DFT results

When LaYCo2C2 (Cm, monoclinic) is calculated with r²SCAN, the formation energy from the elements is 0.02 eV per atom.
We ran r²SCAN on GaAl4N5 (Pmmm, orthorhombic) and found that its formation energy from the elements is -1.12 eV per atom.
When GeAs2S5 (P-1, triclinic) is calculated with r2SCAN+rVV10, the formation energy from the elements is -0.21 eV per atom.
When ScAlNb2Te6 (R-3m) is calculated with r2SCAN+rVV10, the formation energy from the elements is -0.76 eV per atom.
When HgBeS2 (I-42d) is calculated with HSE06, the formation energy from the elements is -0.68 eV per atom.
When ZrMo2N4 (P-31m, trigonal) is calculated with r²SCAN, the formation energy from the elements is -1.02 eV per atom.
When La2ZnO4 (I4/mmm) is calculated with r²SCAN, the formation energy from the elements is -3.03 eV per atom.
We ran r2SCAN+rVV10 on ZnGa(CN2)N (P63mc, hexagonal) and found that its formation energy from the elements is -0.12 eV per atom.